Simulation summary

Crystal, Symmetry, System, Theory, Remark, Result
Ga2TeSe, R3m, -, optB88-vdW, -, E_form -0.48 eV atom⁻¹
Li3LaBi2, #164, -, HSE06, without LO-TO splitting, top zone-centre optical mode 353 cm⁻¹
Sr2Sc3InO8, #8, +2.25% biaxial strain in the (100) plane, r²SCAN, -, volume per atom 13.1 A^3/atom
LiInO2, #166, -, MACE-MPA-0+D3(BJ) (machine-learned potential), -, compression modulus 104 GPa
Si5C, #156, at 2 GPa, MACE-MPA-0 (machine-learned potential), -, frequency of the lowest Γ-point optical mode (negative values denote imaginary frequencies) 92.65 cm⁻¹
BaLu3, P4/mmm, -, BEEF-vdW, -, C13 22.06 GPa; C33 43.92 GPa; C44 14.19 GPa; Voigt-Reuss-Hill Poisson ratio ν_VRH 0.287; polycrystalline longitudinal sound velocity 2.432 km/s; polycrystalline shear wave velocity 1.330 km/s
Hf3Zn2Ga, #164, -, r²SCAN, -, volume per atom 17.8 A^3/atom
Ti2MoAu, P4/mmm, -, PET-MAD-S 1.6 (machine-learned potential), -, E_form -0.41 eV atom⁻¹